Calculated properties

RPBE//r²SCAN+rVV10 run on (101) face of α-cristobalite (SiO2) bearing 4.9 single silanols (≡Si–OH) per square nanometre, reaction Sn-O-H* + ZnEt2 → Sn-O-ZnEt* + C2H6 (next cycle's ligand exchange; following O-H* + SnCl4 → O-SnCl3* + HCl and then O-SnCl3* + H2O → O-SnCl2(OH)* + HCl and then O-SnCl2(OH)* + H2O → O-SnCl(OH)2* + HCl and then O-SnCl(OH)2* + H2O → O-Sn(OH)3* + HCl; the grafted Sn is bonded to one O and one OH of the surface), lateral cell size 1.63 nm² (remark: not checked against measurements; the starting surface has a lower form) finished: energy change on reactant adsorption (adsorbed minus separated) = 0.49 eV, reaction energy with reactants and products at infinite separation = -1.10 eV, energy of reaction ΔEr at the most favourable site studied (reactants and products both separated) = -0.96 eV, reaction energy from isolated reactants to adsorbed products (before desorption) = -0.78 eV, desorption energy of the gas-phase product = -0.32 eV
r²SCAN+rVV10 run on isolated slab with 8 metal-atom layers built from bulk P42/nmc ZrO2 in the (100) orientation, indexed with a = 3.6 Å, b = 3.6 Å, c = 5.2 Å, 3 × (O → NH) per 37 Å² on each surface (remark: not checked against measurements; it may have no barrier to the lower form; only metastable) finished: ΔE above the lowest-energy configuration found for the same film = 23 meV per cation
binary-encounter-Bethe (BEB) theory on G0W0 levels//ωB97X-D3(BJ) run on gaseous AlHF, name: fluorohydridoaluminium (remark: not checked against measurements) finished: total electron impact ionisation cross-section at 10 eV = 0.172 Å², total electron impact ionisation cross-section at 12 eV = 0.441 Å², total electron impact ionisation cross-section at 15 eV = 0.928 Å², total electron impact ionisation cross-section at 20 eV = 2.01 Å², total electron impact ionisation cross-section at 30 eV = 3.40 Å², total electron impact ionisation cross-section at 50 eV = 4.41 Å²
HSE06 run on corundum (alumina), complex formed by a substitutional Ga impurity at the Al site and a substitutional Mg impurity at the Al site, charge 0, spin 1/2, about C1 symmetry, nucleus: Mg with 6 O at 1.94 to 2.07 Å, part of the defect, 2.02 Å from the atom with the most spin (remark: the isotropic part lacks core polarization) finished: ²⁵Mg Fermi contact term a_iso = 2.02 MHz, axial component b of the ²⁵Mg hyperfine tensor (A∥ = A_iso + 2b) = -0.34 MHz
r²SCAN on HSE06 geometries run on ferroelectric orthorhombic hafnium oxide, complex formed by a substitutional F impurity at the O site and a substitutional Sr impurity at the Hf site, charge 0, spin 1/2, on the O site with 3 Hf at a mean 2.10 Å, about C1 symmetry, nucleus: Sr with 7 O at 2.31 to 3.04 Å and 1 F at 2.44 Å, part of the defect, 2.33 Å from the atom with the most spin (remark: this charge is never the stable one; the electron may be partly the host's own) finished: ⁸⁷Sr quadrupole coupling e²Qq/h = -72.0 MHz, spin-up minus spin-down electron count in the atom's Voronoi cell = 0.022 electrons
PBEsol run on Bi diffusion along the Σ11 (113)[1-10] symmetric tilt grain boundary in fcc Rh (remark: the same calculation in r2SCAN missed its lab check) finished: Bi–V pair migration energy along [1-10] (Rh sites) = 1.86 eV, Bi–V pair migration energy along [33-2] (Rh sites) = 2.62 eV
TASK on r²SCAN geometries run on Sc-doped InP (F-43m, 6.25% of In sites substituted, 1.2×10²¹ cm⁻³), ordered neutral dopants, r2SCAN+rVV10 lattice parameters of the pristine host, spin-orbit coupling neglected (remark: not checked against measurements) finished: mean energy of the second-lowest Sc d level in the conduction band relative to the VBM = 4.43 eV, bottom of the second-lowest scandium d level in the conduction band above the valence band edge = 4.20 eV, top of the next-to-lowest Sc d band inside the conduction band, referenced to the VBM = 4.56 eV, occupancy of the second-lowest-energy Sc d-like state in the CB = 0.0 %, fraction of the second-lowest Sc d conduction-band state localized on Sc = 34 %
RPBE-D3//r²SCAN+rVV10 run on GaMe3 adsorbed on 4H-SiC(000-1), with one H on each top C atom, coverage 1.02 per nm², intact (remark: not checked against measurements) finished: E_ads (negative for stable adsorption) = -0.52 eV
HSE06 on r²SCAN geometries run on low-density a-InGaZnO4 model with ρ = 5.53 g·cm⁻³, metal atom (of those within 4 Å) whose 1s level changes most at interstitial H (charge +1) (remark: such values missed their lab check, which had only other elements; a learned potential made the glass; some sites include a lasting rearrangement of the glass) finished: absolute value of C_Q(¹¹⁵In), averaged over 12 In-occupied sites = 263 MHz, ¹¹⁵In nuclear quadrupole coupling constant C_Q (absolute value, minimum over 12 indium sites) = 173 MHz, upper end of the range of ¹¹⁵In C_Q magnitudes at 12 indium sites = 346 MHz, 1σ dispersion in the magnitude of C_Q (e²qQ/h) for ¹¹⁵In over 12 indium sites = 50 MHz, mean magnitude of the ¹¹⁵In quadrupolar coupling constant C_Q over the 8 sites coordinated by 5 O = 279 MHz
rev-vdW-DF2 run on clean Mo(110), band of the symmetric Mo-C stretch of C bonded to three Mo, O and W (mixed with the symmetric Mo-O stretch of O bonded to C and three Mo; the lower in wavenumber of 2 such; one mode per cell) at the reacting site after the step W(CO)6 → W(CO)5* + CO*, A_cell = 1.1 nm² (remark: the product may have lower forms) finished: ⟨d⟩ of the stretching bonds = 2.327 Å